Calculated properties

monoclinic Sr$_{2}$BiScO$_{6}$ [P2$_{1}$/c] | r2SCAN meta-GGA | one-dimensional rms displacement of Sr atoms at 298 K: 0.086 Å | one-dimensional rms displacement of Bi atoms at 298 K: 0.054 Å | one-dimensional rms displacement of Sc atoms at 298 K: 0.063 Å | one-dimensional rms displacement of O atoms at 298 K: 0.091 Å
K6CoS4 [P63mc] | r2SCAN+rVV10 | rms displacement of K along c at 298 K: 0.153 Å | root-mean-square displacement of potassium perpendicular to the c axis at 298 K: 0.143 Å | rms displacement of Co along c at 298 K: 0.118 Å | root-mean-square displacement of cobalt perpendicular to the c axis at 298 K: 0.108 Å | rms displacement of S along c at 298 K: 0.128 Å | root-mean-square displacement of sulfur perpendicular to the c axis at 298 K: 0.122 Å
monoclinic KMoSbO$_{5}$ [P2$_{1}$/c] | r2SCAN meta-GGA | mean on-site force constant Φ$_{ii}$ of K: 42 N/m | mean on-site force constant Φ$_{ii}$ of Mo: 966 N/m | mean on-site force constant Φ$_{ii}$ of Sb: 290 N/m | mean on-site force constant Φ$_{ii}$ of O: 238 N/m
monoclinic Gd$_{2}$W$_{4}$O$_{15}$ [P2$_{1}$/c] | r2SCAN meta-GGA (remark: without LO-TO splitting) | highest optical phonon frequency at Γ: 1008 cm⁻¹
Co2NbGa [Fm-3m] | r2SCAN meta-GGA (remark: without LO-TO splitting) | highest optical phonon frequency at Γ: 224 cm⁻¹
monoclinic U$_{2}$O$_{3}$Cl$_{4}$ [C2/m] | r2SCAN+rVV10 (remark: without LO-TO splitting) | highest optical phonon frequency at Γ: 630 cm⁻¹
rhombohedral Tl$_{3}$SbS$_{3}$ [R3m] | r2SCAN and r2SCAN+rVV10 (remark: signs depend on the cell's orientation) | EO coefficient r51: 1.91 pm/V | EO coefficient r33: -1.56 pm/V | EO coefficient r13: 1.24 pm/V | EO coefficient r22: 0.37 pm/V
orthorhombic KSbClF$_{3}$ [Pbca] | r2SCAN meta-GGA | specific heat c$_{v}$ at 298 K: 0.530 J/(g K)
MgCd4Se5 [I-4] | r2SCAN+rVV10 | first moment of the normalized magnesium partial phonon density of states: 250 cm⁻¹ | first moment of the normalized cadmium partial phonon density of states: 99 cm⁻¹ | first moment of the normalized selenium partial phonon density of states: 146 cm⁻¹
rhombohedral GdCr$_{3}$(BO$_{3}$)$_{4}$ [R32] | r2SCAN+U and HSE06 | high-frequency dielectric constant: 3.72 | ε$_{ion}$: 6.79 | optical index n: 1.93 | Δn: 0.089 | below-bandgap Fresnel reflectance: 0.101 | electronic contribution to the polarizability: 22.2 Å³ per formula unit
triclinic Bi$_{2}$O$_{2}$(SO$_{3}$) [P1] | r2SCAN meta-GGA | Fröhlich coupling constant α for electrons: 3.47 | conduction-band polaron binding energy: 165 meV | hole Fröhlich coupling constant: 3.13 | h⁺ polaron binding energy: 151 meV | m$_{pol}$ (holes): 2.2 mₑ | average LO phonon energy: 46 meV
orthorhombic CaAl$_{4}$O$_{7}$ [Pmn2$_{1}$] | r2SCAN meta-GGA | refractive index for polarisation parallel to the a-axis: 1.616 | refractive index n$_{b}$ (E ∥ b): 1.630 | n (E ∥ c): 1.609; vs observed: CaAl4O7 (C2/c): refractive index 1.64 (single crystal, approximate, 0.4% Nd)